r²SCAN gives α-LiAlO2 (R-3m) (species: CO2 H2O) an energy given off on taking up CO2 of 1.22 eV per molecule, a mass that the first step takes up as CO2 of 26.7 %, an energy given off on taking up H2O of 0.66 eV per molecule and a mass that the first step takes up as H2O of 82.0 %.